ωB97M-V//ωB97X-D3(BJ) predicts that the oxidative addition IrCl(CO)2(g) + H2(g) → IrH2Cl(CO)2(g) (remark: this method missed its lab check on activation energies) has a 298 K enthalpy of the transition structure for elementary step 2 of 2 on the singlet PES relative to infinitely separated reactants of -34.6 kJ/mol.